First-principles data

Q: What does r²SCAN with HSE06 band edges give for W on Zr's site in ZrO2 in Pca21 (in the growth that favours it most, with chemical potentials relative to the elements of 0 eV for W and -4.89 eV for Zr) (remark: not checked against measurements)?
A: The formation energy with Fermi level at valence band top (charge +2) is -5.54 eV, the formation energy with Fermi level at valence band top (charge +1) is -2.41 eV, the formation energy with Fermi level at valence band top (charge 0) is 1.00 eV, the formation energy with Fermi level at valence band top (charge -1) is 5.66 eV, the formation energy with Fermi level at valence band top (charge -2) is 10.44 eV and the formation energy with Fermi level at valence band top (charge -3) is 15.22 eV.

Task: estimate the r²SCAN with HSE06 band edges result for an interstitial chlorine atom in zinc-blende silicon carbide (in the growth that favours it most, with chemical potentials relative to the elements of -1.65 eV for Cl) (remark: a lower state may be missing; not checked against measurements).
Answer: formation energy with Fermi level at valence band top (charge +1) 8.77 eV, formation energy with Fermi level at valence band top (charge 0) 10.91 eV and formation energy with Fermi level in mid gap 9.89 eV

Q: What does r²SCAN with HSE06 band edges give for an antimony-for-aluminum substitution in rhombohedral aluminium fluoride (in the growth that favours it most, with chemical potentials relative to the elements of 0 eV for Sb and -5.56 eV for Al) (remark: an unsure finite-size correction; not checked against measurements)?
A: The formation energy with Fermi level at valence band top (charge +2) is -5.80 eV, the formation energy with Fermi level at valence band top (charge -3) is 31.09 eV and the formation energy with Fermi level at valence band top (charge -4) is 41.92 eV.

Task: estimate the r²SCAN with HSE06 band edges result for a barium-for-silicon substitution in β-silicon nitride (in the growth that favours it most, with chemical potentials relative to the elements of -2.52 eV for Ba and -1.6 eV for Si) (remark: not converged with the cell's size; not checked against measurements).
Answer: formation energy with Fermi level at valence band top (charge -2) 12.63 eV and formation energy with Fermi level in mid gap 6.86 eV

Task: estimate the r²SCAN with HSE06 band edges result for a molybdenum-for-silicon substitution in ordered Ge0.25Si0.75 in P-4m2, No. 115 (an ordered alloy, on the 1c site with 4 Si neighbours at a mean 2.36 Å, in the growth that favours it most, with chemical potentials relative to the elements of -1.41 eV for Mo and 0 eV for Si) (remark: not checked against measurements).
Answer: formation energy with Fermi level at valence band top (charge +2) 5.02 eV, formation energy with Fermi level at valence band top (charge +1) 4.67 eV, formation energy with Fermi level at valence band top (charge 0) 4.17 eV, formation energy with Fermi level at valence band top (charge -1) 5.02 eV and formation energy with Fermi level in mid gap 4.17 eV

Q: What does r²SCAN+rVV10 with HSE06 band edges give for a tin-for-tungsten substitution in 2H-tungsten diselenide (in the growth that favours it most, with chemical potentials relative to the elements of -0.58 eV for Sn and -1.09 eV for W) (remark: the defect may not keep this charge in a larger cell; not checked against measurements)?
A: The formation energy with Fermi level at valence band top (charge +2) is 4.01 eV.

Task: estimate the r²SCAN with HSE06 band edges result for an aluminum-for-hafnium substitution in ordered Hf0.5Zr0.5O2 in Cmmm, No. 65 (in the growth that favours it most, with chemical potentials relative to the elements of -6.62 eV for Al and -9.21 eV for Hf) (remark: the host itself is unstable; the chemical potentials are unsure; not checked against measurements).
Answer: formation energy with Fermi level at valence band top (charge +2) 1.54 eV, formation energy with Fermi level at valence band top (charge -1) 3.23 eV and formation energy with Fermi level in mid gap 0.58 eV

Q: What does r²SCAN with HSE06 band edges give for a carbon-for-oxygen substitution in anatase (titanium dioxide) (in the growth that favours it most, with chemical potentials relative to the elements of 0 eV for C and -3.96 eV for O) (remark: not checked against measurements)?
A: The formation energy with Fermi level at valence band top (charge -2) is 9.21 eV.

Task: estimate the r²SCAN with HSE06 band edges result for a phosphorus-for-silicon substitution in zinc-blende Ge0.5Si0.5 in F-43m, No. 216 (in the growth that favours it most, with chemical potentials relative to the elements of -0.36 eV for P and 0 eV for Si) (remark: not checked against measurements).
Answer: formation energy with Fermi level at valence band top (charge +1) 0.12 eV and formation energy with Fermi level in mid gap 0.67 eV

Task: estimate the r²SCAN with HSE06 band edges + a polaron self-interaction correction result for a zinc-for-aluminum substitution in wurtzite aluminum nitride in P6_3mc, No. 186 (in the growth that favours it most, with chemical potentials relative to the elements of 0 eV for Zn and -2.23 eV for Al) (remark: not checked against measurements).
Answer: formation energy with Fermi level at valence band top (charge 0) 2.56 eV

Q: What does r²SCAN with HSE06 band edges give for Er on Sn's site in rutile SnO2 in P42/mnm (in the growth that favours it most, with chemical potentials relative to the elements of -8.26 eV for Er and -3.41 eV for Sn) (remark: the guest's 4f shell is frozen; not checked against measurements)?
A: The formation energy with Fermi level at valence band top (charge +1) is 3.11 eV, the formation energy with Fermi level at valence band top (charge -1) is 3.65 eV and the formation energy with Fermi level in mid gap is 2.22 eV.

Task: estimate the r²SCAN with HSE06 band edges result for a carbon-for-aluminum substitution in Al7BN8 in Cm, No. 8 (an ordered alloy, on the 4b site with 4 N neighbours at a mean 1.90 Å, in the growth that favours it most, with chemical potentials relative to the elements of 0 eV for C and -2.23 eV for Al) (remark: the host itself is unstable; the chemical potentials are unsure; not checked against measurements).
Answer: formation energy with Fermi level at valence band top (charge +1) 0.96 eV, formation energy with Fermi level at valence band top (charge -1) 7.97 eV and formation energy with Fermi level in mid gap 3.51 eV

Q: What does r²SCAN with HSE06 band edges + a polaron self-interaction correction give for a zinc-for-zirconium substitution in zircon (ZrSiO4) (in the growth that favours it most, with chemical potentials relative to the elements of -2.3 eV for Zn and -9.29 eV for Zr) (remark: not checked against measurements)?
A: The formation energy with Fermi level at valence band top (charge -1) is 6.11 eV.

Q: What does r²SCAN with HSE06 band edges give for a zinc-for-boron substitution in zinc-blende boron arsenide (in the growth that favours it most, with chemical potentials relative to the elements of -0.67 eV for Zn and -0.24 eV for B) (remark: not checked against measurements)?
A: The formation energy with Fermi level at valence band top (charge 0) is 2.47 eV, the formation energy with Fermi level at valence band top (charge -1) is 2.72 eV and the formation energy with Fermi level in mid gap is 1.81 eV.

Q: What does r²SCAN with HSE06 band edges give for an interstitial cobalt atom in diamond-cubic germanium in Fd-3m, No. 227 (in the growth that favours it most, with chemical potentials relative to the elements of -0.25 eV for Co) (remark: an unsure finite-size correction; a lower state may be missing; the defect may not keep this charge in a larger cell; not checked against measurements)?
A: The formation energy with Fermi level at valence band top (charge +2) is 2.34 eV.

Task: estimate the r²SCAN with HSE06 band edges result for interstitial Si in zinc-blende AlAs in F-43m (in the growth that favours it most, with chemical potentials relative to the elements of 0 eV for Si) (remark: a lower state may be missing; an unsure finite-size correction; not checked against measurements).
Answer: formation energy with Fermi level at valence band top (charge +3) 2.08 eV